Computed values

r²SCAN gives an interstitial magnesium atom (Mg<sub>i</sub>) in zinc-blende AlAs a nearest-neighbour Mg–As distance, charge state +2 of 2.50 angstrom.